First-principles data

Q: What does DFT (PBEsol) give for Ga5AlP3As3 (#156)?
A: The v_t (polycrystal) is 3.231 km s⁻¹ and the Debye temperature from elastic constants is 384.5 K.

Q: What does SCAN give for LaYAuPd (#216)?
A: The calculated VBM–CBM gap is 0.00 eV.

Q: What does HSE06 hybrid DFT give for PdPtGe (P4/nmm) (on the lattice of PdNiGe)?
A: The D(E) averaged from about 0.2 eV below to about 0.2 eV above E_F is 0.119 states/eV per atom.

Q: What does DFT (PBEsol) give for Cu3AsSe4 (#215) (at 1.5 GPa)?
A: The D(E) averaged from about 0.2 eV below to about 0.2 eV above E_F is 0.386 states/eV per atom.